Calculated properties

Within r²SCAN, Ti3Zn2Si (P4/mmm) is found to have a lowest ω_opt(Γ) (< 0 if imaginary) of 109.2 cm⁻¹.
Au₃BiTe₄ (C2/m, monoclinic) (in the Ag₃BiTe₄ lattice) was studied in PET-OMAD-S (machine-learned potential), where its lowest ω_opt(Γ) (< 0 if imaginary) equals -46.31 cm⁻¹.
Within GGA-PBEsol, ScGa2 (Cmcm) is found to have a lowest ω_opt(Γ) (< 0 if imaginary) of 59.12 cm⁻¹.
ordered GaP₀.₆Sb₀.₄ (R3m, rhombohedral) (uniaxial strain ∥ [11-20]: +1.6%, transverse dimensions constant) was studied in GGA-PBEsol, where its lowest ω_opt(Γ) (< 0 if imaginary) equals 36.05 cm⁻¹.
Within PET-MAD-S 1.6 (machine-learned potential), BaLaPd₂P₂ (P-3m1, trigonal) (1.5 GPa) is found to have a lowest ω_opt(Γ) (< 0 if imaginary) of 76.68 cm⁻¹.
Within r²SCAN, Cu₂NbAs₂ (P-3m1, trigonal) is found to have a lowest ω_opt(Γ) (< 0 if imaginary) of 95.35 cm⁻¹.
Within GGA-PBEsol, ScIn₂AlN₄ (Cmmm, orthorhombic) is found to have a lowest ω_opt(Γ) (< 0 if imaginary) of 104.3 cm⁻¹.
Within HSE06+D3(BJ), rhombohedral Bi₂Te₃ (+3% uniaxial deformation along [11-20]) is found to have a lowest ω_opt(Γ) (< 0 if imaginary) of 43.64 cm⁻¹.
Within rVV10, Zn₂Al₂Se₅ (P-3m1, trigonal) is found to have a lowest ω_opt(Γ) (< 0 if imaginary) of -84.85 cm⁻¹.
InTaO4 (C2/m) was studied in GGA-PBEsol, where its lowest ω_opt(Γ) (< 0 if imaginary) equals 67.54 cm⁻¹, its mean clamped-ion dielectric constant equals 4.277 and its orientationally averaged refractive index in the long-wavelength limit equals 2.068.
ZrRuFeSi (F-43m) was studied in r²SCAN, where its lowest ω_opt(Γ) (< 0 if imaginary) equals 239.1 cm⁻¹.
Within HSE, YPdAgGe₂ (I-4m2, tetragonal) is found to have a lowest ω_opt(Γ) (< 0 if imaginary) of 83.62 cm⁻¹.